Calculated properties

- Ca₄Zn₂Al (R3̄m): rMS-RPBEl (remark: doubtful: it includes the strain energy of another functional's geometry) formation energy from the elements -0.09 eV per atom
- YCuBC (P4/nmm): SevenNet-0 (machine-learned potential) formation energy from the elements -0.43 eV per atom
- Hf₅S₇Se₃ (Cm), nanosheet, layer number N = 1: PET-OMat-S (machine-learned potential) (remark: doubtful: it includes the strain energy of another functional's geometry) formation energy from the elements -1.52 eV per atom
- ScPdAuAg (I4̄m2): PET-MAD-S 1.6 (machine-learned potential) (remark: doubtful: it relaxed to a cell whose proportions differ from the given one's by over 8%) formation energy from the elements -0.64 eV per atom
- Pb₃CdS₂Se₂ (R3̄m): PET-MAD-S 1.6 (machine-learned potential) formation energy from the elements -0.68 eV per atom
- ScSbSe3 (P21/m), sheet, 1 layer: r2SCAN+D3(BJ) formation energy from the elements -1.07 eV per atom
- InGa₂P₂Sb (Cm): r2SCAN+D4+SOC (remark: doubtful: it includes the strain energy of another functional's geometry) formation energy from the elements -0.34 eV per atom
- Ti₂Al₅ (C2/m): HSE06 (remark: doubtful: it includes the strain energy of another functional's geometry) formation energy from the elements -0.23 eV per atom
- TaMoO₄ (I4₁md): SCAN (remark: doubtful: it includes the strain energy of another functional's geometry) formation energy from the elements -2.50 eV per atom
- Co2WSiGe (Cmcm): r2SCAN formation energy from the elements 0.18 eV per atom
- LaYInGa (P4mm): r2SCAN formation energy from the elements -0.64 eV per atom
- LaCu₂P₂ (P3̄m1): r2SCAN+rVV10 formation energy from the elements -0.80 eV per atom
- Sc₆RuCo (I4/mmm): AM05 (remark: doubtful: it includes the strain energy of another functional's geometry) formation energy from the elements -0.19 eV per atom
- Zr6N6TeS2 (P-31m): mBEEF (remark: doubtful: it includes the strain energy of another functional's geometry) formation energy from the elements -1.76 eV per atom
- Ca3W2N6 (I4/mmm): MACE-MPA-0 (machine-learned potential) formation energy from the elements -0.97 eV per atom
- VGe (P2₁3): rMS-RPBEl (remark: doubtful: it includes the strain energy of another functional's geometry) formation energy from the elements -0.33 eV per atom
- Nb4SeS7 (P3m1): r2SCAN+rVV10 formation energy from the elements -1.22 eV per atom
- TiCoP (Pnma): HSE06 (remark: doubtful: it includes the strain energy of another functional's geometry) formation energy from the elements -1.07 eV per atom
- Sc₂Te₃ (C2/m): LDA (remark: doubtful: it includes the strain energy of another functional's geometry) formation energy from the elements -1.26 eV per atom
- AgBi₂S₃F (P2₁/m): r2SCAN+D4 (remark: doubtful: it includes the strain energy of another functional's geometry) formation energy from the elements -0.81 eV per atom
- TaNb₄Si₃ (I4/mcm): PBEsol formation energy from the elements -0.70 eV per atom
- PdAu₈ (I4/mmm): PBEsol formation energy from the elements -0.04 eV per atom
- ScInN₂ (Pmc2₁): AM05 (remark: doubtful: it includes the strain energy of another functional's geometry) formation energy from the elements -0.79 eV per atom
- Hf2Zr3Se4Te6 (Cm), sheet, 1 layer: r2SCAN+D3(BJ) formation energy from the elements -1.14 eV per atom